{"compound": "tetragonal TaV2Ge2", "space_group": "P4/mbm, No. 127", "method": "PBEsol", "volume [Å³ per atom]": 14.5}
{"compound": "Sc2MnFeCGe2", "space_group": "Cm", "method": "LDA", "density of states within about 0.2 eV of the Fermi level [states/eV per atom]": 0.777, "spin polarisation near the Fermi level [%]": -2.35, "largest spin moment on one atom [μB]": 0.691}
{"compound": "(110)-oriented orthorhombic ordered In0.5Ga0.5As0.5Sb0.5 surface", "space_group": "P222_1, No. 17", "system": "film thickness 8.6 Å", "method": "PBEsol", "ionization potential [eV]": 4.74}
{"compound": "(001)-oriented marcasite-type nickel diselenide surface", "space_group": "Pnnm, No. 58", "system": "film thickness 7.3 Å", "method": "PBEsol", "surface energy [J/m²]": 0.58}
{"compound": "(100)-oriented tetragonal BaHAt surface", "space_group": "P4/nmm, No. 129", "system": "film thickness 7.1 Å", "method": "PBEsol", "calculated smallest direct gap [eV]": 2.878}
{"compound": "(101)-oriented tetragonal V2Sn surface", "space_group": "I4/mmm, No. 139", "system": "film thickness 15.2 Å", "method": "MS0", "work function [eV]": 3.42}
{"compound": "tetragonal BeCu2GeTe4", "space_group": "I-4, No. 82", "system": "neutral F interstitial defect, 40-atom cell, chemical potentials of the pure elements", "method": "PBEsol", "remark": "doubtful", "formation energy [eV]": -2.62}
{"compound": "cubic PdNi4In", "space_group": "F-43m, No. 216", "system": "Al replacing In, 1 of 4 replaced", "method": "r²SCAN", "density of states within about 0.4 eV of the Fermi level [states/eV per atom]": 1.040}
{"compound": "perovskite YGaO3", "space_group": "Pnma", "system": "(001) surface, 10.5 Å film", "method": "HSE06", "calculated smallest direct gap [eV]": 4.366}
{"compound": "monoclinic Y6AsSb5", "space_group": "C2/m, No. 12", "method": "PBEsol", "elastic Debye temperature [K]": 277.7}
{"compound": "HfMn2P2", "system": "(100)-cut slab, approximately 8 Å thick, indexed in the unit cell of the ordered structure", "method": "PBEsol", "work function [eV]": 4.50}
{"compound": "cubic CoPt3", "space_group": "Pm-3m, No. 221", "system": "Hf replacing Co, 1 of 8 replaced", "method": "PBEsol+SOC", "density of states within about 0.4 eV of the Fermi level [states/eV per atom]": 1.333, "net spin moment of the cell [μB]": 19.37, "largest spin moment on one atom [μB]": 1.977, "largest orbital moment on one atom, in size [μB]": 0.066}
{"compound": "matlockite-type BaFI", "system": "S replacing F, 1 of 8 replaced", "method": "r²SCAN", "net spin moment of the cell [μB]": 0.998, "largest spin moment on one atom [μB]": 0.388}
{"compound": "kesterite Cu2ZnGeTe4", "method": "WC", "calculated widest gap near the Fermi level [eV]": 0.368, "calculated gap between filled and empty levels [eV]": 0.000}
{"compound": "tetragonal HfNi2ZnAl4", "space_group": "I4/mmm, No. 139", "system": "Ta replacing Hf, 1 of 4 replaced", "method": "r²SCAN", "substitution energy [eV]": 0.39}
{"compound": "rhombohedral Li7TaO6", "space_group": "R3, No. 146", "system": "Re replacing Ta, 1 of 4 replaced", "method": "PBEsol", "net spin moment of the cell [μB]": 2, "largest spin moment on one atom [μB]": 1.015}